Calculated properties

DD-r²SCAN gives Ag on Hf's site in monoclinic HfO2 in P21/c (net spin 0 μB at charge -1 and 1 μB at charge -2) (remark: the host also self-traps holes; such values missed their lab check) a vertical photoluminescence energy for hole capture at charge -2 of 1.20 eV and a vertical valence-band-to-defect transition energy, initial charge -1 of 3.69 eV.